DFT results

- TaN (P-62m), I trapped at a vacancy of N, I next to 5 Ta and 6 N: DFT-r2SCAN I Bader charge -0.66 e, iodine atomic volume V from Bader partitioning 19.8 Å^3
- bare Co(0001) surface, I atom (bonded to 3 Co of the surface) of reacted HI (split into I (on Co) and H (on Co)), coverage 1.19 per nm²: r2SCAN on r2SCAN+rVV10 geometries (remark: other products may be lower) ground-state partial charge on I from Bader analysis -0.29 e, final-state partial charge on I from Bader analysis, including the charge of the core hole 0.03 e, Bader electrons gained by the adsorbate upon core-hole creation (overestimates the charge transfer) 0.68
- CoSi2(111) (bare, Si-Co-Si termination), I atom (in I3Ti; bonded to Ti) of reacted TiI4 (split into I3Ti (on Co and Si) and I (on Co and Si)), coverage 0.91 per nm²: r2SCAN on r2SCAN+rVV10 geometries (remark: other products may be lower) ground-state partial charge on I from Bader analysis -0.50 e, final-state partial charge on I from Bader analysis, including the charge of the core hole 0.02 e, Bader electrons gained by the adsorbate upon core-hole creation (overestimates the charge transfer) 0.74
- cubic NiAl (Pm-3m, no. 221), I diffusing interstitially, at rest I takes a site of Al and pushes that atom out, at the highest saddle for diffusion in three dimensions, I next to 8 Ni and 6 Al, host Al/Ni displaced off the lattice sites: DFT-r2SCAN I Bader charge -0.45 e, iodine atomic volume V from Bader partitioning 20.1 Å^3
- TiSi2 (Fddd), interstitial I, most stable site, I takes a site of Si and pushes that atom out, I next to 5 Ti and 10 Si, host Si displaced off the lattice sites: DFT-r2SCAN I Bader charge -0.65 e, iodine atomic volume V from Bader partitioning 22.3 Å^3
- clean m-ZrO2(-111), I atom (bonded to Hf) of intact adsorbed HfI4, coverage 0.75 per nm²: r2SCAN on r2SCAN+rVV10 geometries ground-state partial charge on I from Bader analysis -0.56 e, final-state partial charge on I from Bader analysis, including the charge of the core hole 0.12 e, Bader electrons gained by the adsorbate upon core-hole creation (overestimates the charge transfer) 0.24
- Al (Fm-3m), I trapped at a vacancy, I next to 12 Al: DFT-r2SCAN I Bader charge -1.32 e, iodine atomic volume V from Bader partitioning 28.3 Å^3